Calculated properties

r2SCAN+rVV10 predicts that rock-salt MgO with 8 Be for Mg in 16 formula units (one quasi-random cell, stress-free, space group P1, pseudocubic axes a ≤ b ≤ c) (remark: not checked against measurements; the rock-salt cell is probably only metastable; the rock-salt cell is far from its ideal form; includes local shifts around the defects) has a site-averaged Mg polar displacement δ$_{a}$ of 0.081 Å, a b component of the average Mg polar displacement of 0.084 Å, a mean Mg polar displacement ⟨u$_{c}$⟩ of 0.049 Å and a polarization estimated from nominal ionic charges of 40.5 μC/cm2.